Calculated properties

Within r2SCAN, Ca4Mg2SbAsBi2 (Cm) is found to have a lowest Γ-point phonon frequency excluding acoustic modes (imaginary reported as negative) of 51.00 cm-1.

In2Al2N3As (Pmm2, #25) was studied in SevenNet-l3i5 (machine-learned potential) (remark: doubtful: it relaxed to a cell whose proportions differ from the given one's by over 8%; without LO-TO splitting), where its highest Γ-point phonon frequency equals 623 cm-1.

Zr3SeTe5 (P3m1, #156) ((0001) biaxial strain, ε = -1.6%) was studied in rVV10 (remark: without LO-TO splitting), where its highest Γ-point phonon frequency equals 225 cm-1.

Within PBEsol, LiK2BiF6 (R-3, #148) is found to have a total (electronic + ionic) dielectric constant of 16.1.

Within r2SCAN+D3(BJ), Mg3Zn3S2Se2Te2 (P1) is found to have a calculated VBM–CBM gap of 1.84 eV.

SrTaN2 (R-3m, #166) was studied in PBEsol (remark: without LO-TO splitting), where its highest Γ-point phonon frequency equals 593 cm-1.

In4Ga2P3As3 (P3m1, #156) (pressurized to 4 GPa) was studied in r2SCAN50, where its calculated VBM–CBM gap equals 3.33 eV.

Within MACE-MPA-0 (machine-learned potential), Sc4As3Se (Cmmm, #65) (remark: without LO-TO splitting) is found to have a highest Γ-point phonon frequency of 249 cm-1.

Within PET-OMat-S (machine-learned potential), ordered YAgZn0.5Hg0.5Ga2 (C222, #21) is found to have a formation energy of -0.37 eV atom⁻¹.

Ti2NbAlC2 (P3m1, #156) was studied in WC (remark: doubtful: it includes the strain energy of another functional's geometry), where its formation energy equals -0.79 eV atom⁻¹.

zinc-blende GaN (F-43m, #216) (biaxially strained by +3% in the (110) plane, cell otherwise fixed) was studied in GFN1-xTB (tight binding), where its strain energy per atom equals 15.83 meV atom⁻¹ and its mean in-plane stress (negative in compression) equals 6.085 GPa.

PtTiNb2S8 (P3m1, #156) (biaxially strained by +2.4% in the (0001) plane, cell otherwise fixed) was studied in HSE12s+SOC, where its DOS near EF (about ±0.4 eV) equals 0.336 states/eV per atom.

ordered CdS0.2Te0.8 (I-4m2, #119) was studied in LDA, where its volume per atom equals 31.1 Å^3/atom.

Within r2SCAN, Hf2V3Ni (R-3m, #166) is found to have a lowest Γ-point phonon frequency excluding acoustic modes (imaginary reported as negative) of 122.9 cm-1.

Within PBE0, In5Sb3Se3 (Pmm2) is found to have a calculated Eg^dir of 1.140 eV.

HfCu2Zn (Fm-3m, #225) was studied in LDA, where its volume per atom equals 13.6 Å^3/atom.